First-principles data

Crystal, Case, Functional, Remark, Average length of the stretching bonds [Å], Longitudinal Cartesian force constant between the bonded atoms [eV/Å²]
α-cristobalite SiO2(101) with 4.9 single silanols per nm², "band of the O-H stretch of OH bonded to Hf and Si (one mode per cell) at the reacting site after the step O-Hf(OMe)3* + H2O → O-Hf(OH)(OMe)2* + MeOH (earlier: Hf(OMe)4 monomer binds at O-H and loses OMe as MeOH), 1.6 nm² cell", r2SCAN+rVV10, the product may have lower forms, 0.969, 46.3